Within LAK on r2SCAN geometries, an In atom (bonded to 6 O; 2.54 Å from the defect) at interstitial H (charge +1; as a hydroxyl; nearest metals Ga at 2.4 Å, In at 2.5 Å, Ga at 2.7 Å, Ga at 2.8 Å and In at 3.2 Å) in amorphous In-Ga-Zn oxide (In:Ga:Zn = 2:2:1) (remark: such values missed their lab check, which had only other elements; a learned potential made the glass) is found to have a C_Q(¹¹⁵In) of -285 MHz.

Within optB88-vdW//rev-vdW-DF2, CCHCHCCHC* dissociation into CCHCHC* and CHC* on Ru(0001) (remark: not checked against measurements) is found to have a Δ<sub>r</sub>E for separately adsorbed species of 0.01 eV.

Dichlorobis(cyclopentadienyl)hafnium adsorbed on TiN(111) with a full monolayer of O at the next-layer N lattice sites and 1/3 ML H bonded to O (supercell area of 0.93 nm²) was studied in r2SCAN+rVV10, where its change in the surface-normal dipole moment per cell on adsorption, positive if its positive end is on the vacuum side equals -0.19 e Å, its adsorbate-induced work function shift equals 0.37 eV, its ZPE correction to the adsorption energy equals 0.03 eV and its adsorption entropy from harmonic vibrational frequencies at 250 °C and 1 bar equals -193 J/(mol K).

Within HSE06 + one-dimensional multiphonon theory, a vacancy of O in HfZrO4 [Pc] (on the O site with 2 Hf + 2 Zr neighbours at a mean 2.19 Å, net spin 1 μB at charge -1 and 0 μB at charge -2) (remark: such values missed their lab check badly, and real capture can be far faster) is found to have a σ<sub>n</sub>(T = 300 K) for direct multiphonon capture of an electron at a defect of charge -1 of 4.3e-17 cm², a σ<sub>n</sub>(T = 150 K) for direct multiphonon capture of an electron at a defect of charge -1 of 1e-17 cm², a σ<sub>n</sub>(T = 450 K) for direct multiphonon capture of an electron at a defect of charge -1 of 8.6e-17 cm², an electron capture coefficient C<sub>n</sub> at 300 K by direct multiphonon capture, initial charge state -1 of 3.7e-10 cm³/s and an activation energy of the electron capture cross-section near 300 K, charge state -1 of 0.05 eV.

Within r2SCAN+rVV10, the reaction Ru(tmm)(CO)3 → Ru(tmm)(CO)2* + CO (Ru(tmm)(CO)3 = tricarbonyl(trimethylenemethane)ruthenium) at a full inhibitor layer of 3-hexyne (bound by hexyne + H* → C6H11*; 2.8 per nm²), less one molecule per cell, on model native oxide of Cu: Cu<sub>2</sub>O(100), bridging OH coverage 5.6 per nm² (supercell area of 1.43 nm²) is found to have a Ru–O distance between the reacting atoms in the transition state of 2.85 Å and a Ru–C distance between the reacting atoms in the transition state of 3.31 Å.

Within optB88-vdW//rev-vdW-DF2, the reaction Pt(CH3)2(Cp)* → Pt(CH3)(Cp)* + CH3* on Si-terminated PtSi(011) (axes b < a < c) (remark: this method puts whole depositions too far uphill; the surface itself rearranges) is found to have a Δ<sub>r</sub>E for separately adsorbed species of -1.13 eV.

Within transition-state theory on r2SCAN+rVV10, the reaction [C2H3O2]* + AlMe3 → Me* + [C2H3O2]AlMe2* (AlMe3 = trimethylaluminium) at a full inhibitor layer of acetic acid (bound by AcOH + OH* → C2H3O2* + H2O; 5.4 per nm²) on amorphous Al2O3 with 7.2 OH per nm² (1.11 nm² cell, gas at 10 Pa) (remark: not checked against measurements; from a constrained structure, not a true saddle; one patch of a glass that a learned potential made; the reference layer relaxed to a lower form; the slab has a lower form; with estimated vibrations) is found to have a log10 of the pre-exponential factor for the reaction from the adsorbed state in s⁻¹ at 250 °C of 13.1 and a log10 of the rate constant from the adsorbed state in s⁻¹ at 250 °C of -6.1.

Within scalar-relativistic ωB97M-V, a pair of neutral Ni and Mo atoms in vacuum (lowest state found, referenced to the free atoms) (remark: not checked against measurements) is found to have a V(r = 1.2 Å) of 39.30 eV, a V(r = 1.3 Å) of 23.49 eV, a V(r = 1.4 Å) of 13.86 eV, a V(r = 1.5 Å) of 8.003 eV, a V(r = 1.6 Å) of 4.453 eV and a V(r = 1.8 Å) of 1.063 eV.